{"compound": "Cu6MnPd", "space_group": "No. 187", "method": "r²SCAN", "mean Bader effective charge Q_B of Mn [e]": 0.72, "mean Bader effective charge Q_B of Pd [e]": -0.40, "mean Bader effective charge Q_B of Cu [e]": -0.05}
{"compound": "MoNi2V", "space_group": "No. 123", "method": "r²SCAN", "mean Bader effective charge Q_B of V [e]": 0.95, "mean Bader effective charge Q_B of Mo [e]": 0.23, "mean Bader effective charge Q_B of Ni [e]": -0.59}
{"compound": "CaO3Rh", "space_group": "No. 182", "method": "r²SCAN", "mean Bader effective charge Q_B of Ca [e]": 1.63, "mean Bader effective charge Q_B of Rh [e]": 1.53, "mean Bader effective charge Q_B of O [e]": -1.05}
{"compound": "Mn5Rh6Sb", "space_group": "No. 71", "method": "r²SCAN", "mean Bader effective charge Q_B of Mn [e]": 0.83, "mean Bader effective charge Q_B of Rh [e]": -0.78, "mean Bader effective charge Q_B of Sb [e]": 0.53}
{"compound": "Cs2H3Li", "space_group": "No. 63", "method": "r²SCAN", "mean Bader effective charge Q_B of Cs [e]": 0.76, "mean Bader effective charge Q_B of Li [e]": 0.87, "mean Bader effective charge Q_B of H [e]": -0.80}
{"compound": "KNa3O6Se2", "space_group": "No. 147", "method": "r²SCAN", "mean Bader effective charge Q_B of K [e]": 0.85, "mean Bader effective charge Q_B of Na [e]": 0.89, "mean Bader effective charge Q_B of Se [e]": 1.95, "mean Bader effective charge Q_B of O [e]": -1.24}
{"compound": "Al3V4W2", "space_group": "No. 2", "method": "r²SCAN", "mean Bader effective charge Q_B of V [e]": 0.34, "mean Bader effective charge Q_B of W [e]": -1.18, "mean Bader effective charge Q_B of Al [e]": 0.33}
{"compound": "EuFSbZn", "space_group": "No. 129", "method": "r²SCAN", "mean Bader effective charge Q_B of Eu [e]": 1.57, "mean Bader effective charge Q_B of Zn [e]": 0.33, "mean Bader effective charge Q_B of Sb [e]": -1.04, "mean Bader effective charge Q_B of F [e]": -0.86}
{"compound": "Pd2PtTa", "space_group": "No. 119", "method": "r²SCAN", "mean Bader effective charge Q_B of Ta [e]": 1.70, "mean Bader effective charge Q_B of Pd [e]": -0.42, "mean Bader effective charge Q_B of Pt [e]": -0.86}
{"compound": "Sr4Rh2ZrO9", "space_group": "P321", "method": "r²SCAN", "mean Bader effective charge Q_B of Sr [e]": 1.61, "mean Bader effective charge Q_B of Rh [e]": 1.21, "mean Bader effective charge Q_B of Zr [e]": 2.48, "mean Bader effective charge Q_B of O [e]": -1.26}
{"compound": "Ru2Si2Sr", "space_group": "No. 70", "method": "r²SCAN", "mean Bader effective charge Q_B of Sr [e]": 1.45, "mean Bader effective charge Q_B of Ru [e]": -1.29, "mean Bader effective charge Q_B of Si [e]": 0.57}
{"compound": "Er5Tl3", "space_group": "No. 193", "method": "r²SCAN", "mean Bader effective charge Q_B of Er [e]": 1.26, "mean Bader effective charge Q_B of Tl [e]": -2.10}
{"compound": "ScNiBN", "space_group": "P4/nmm", "method": "r²SCAN", "mean Bader effective charge Q_B of Sc [e]": 1.83, "mean Bader effective charge Q_B of Ni [e]": -0.20, "mean Bader effective charge Q_B of B [e]": 0.48, "mean Bader effective charge Q_B of N [e]": -2.11}
{"compound": "K3O8SnTl3", "space_group": "No. 166", "method": "r²SCAN", "mean Bader effective charge Q_B of K [e]": 0.84, "mean Bader effective charge Q_B of Tl [e]": 1.54, "mean Bader effective charge Q_B of Sn [e]": 2.45, "mean Bader effective charge Q_B of O [e]": -1.20}
{"compound": "C18H16FNO", "space_group": "P21", "method": "r2SCAN+rVV10", "mean Bader effective charge Q_B of C [e]": 0.06, "mean Bader effective charge Q_B of H [e]": 0.05, "mean Bader effective charge Q_B of O [e]": -0.74, "mean Bader effective charge Q_B of N [e]": -0.55, "mean Bader effective charge Q_B of F [e]": -0.70}
{"compound": "CeTe6Tl3Y2", "space_group": "No. 12", "method": "r2SCAN+rVV10", "mean Bader effective charge Q_B of Tl [e]": 0.50, "mean Bader effective charge Q_B of Ce [e]": 1.68, "mean Bader effective charge Q_B of Y [e]": 1.86, "mean Bader effective charge Q_B of Te [e]": -1.15}